Computed values

When an ordered monolayer of the sulfonic acid C12H26O3S (R-SO3H → RSO3* + ½ H2, R = dodecyl) on bare Cu(111) (3.64 molecules per nm², 1 per cell) is calculated with rev-vdW-DF2 (remark: this kind of calculation missed its lab check), the monolayer thickness d between the uppermost atoms of the uncoated substrate and of the molecules, neglecting H is 12.4 angstrom.
When an ordered monolayer of the thiol C10H5F17S (R-SH → RS* + H*, R = 1H,1H,2H,2H-perfluorodecyl, H* on a surface anion) on adsorbate-free anatase TiO₂(101) (packing density 3.45 molecules/nm², 2 per supercell) is calculated with rev-vdW-DF2 (remark: this kind of calculation missed its lab check; protons moved, so the layer isn't quite the equation's product), the monolayer thickness d between the uppermost atoms of the uncoated substrate and of the molecules, neglecting H is 13.8 angstrom.